Crystal & Symmetry & System & Functional & E_surf [J m-2] \\
\hline
FeW3 & Fm-3m & (110) surface, 8.7 Å film & PET-OMat-S (machine-learned potential) & 2.72 \\